DFT-r2SCAN run on Cu3Mg2Ge [R-3m, rhombohedral] finished: net spin moment = 0.00 μ_B/atom
strained cells' levels (r²SCAN, without spin-orbit coupling) run on Sn3As3P [I2_13, cubic], temperature: 900, bands: hse06, carriers: holes, doping: 19 finished: hole deformation potential Ξh = 1.2 eV
DFT-r2SCAN run on KSbS2 [C2/c] finished: crystal density = 3.13 g/cc, cohesive energy = 3.20 eV atom⁻¹ [experimental value: density = 3.26 g/cm³ (monoclinic, X-ray density)]
r²SCAN+U run on Ni(BrO3)2 [P3] finished: atomic volume = 14.0 Å³/atom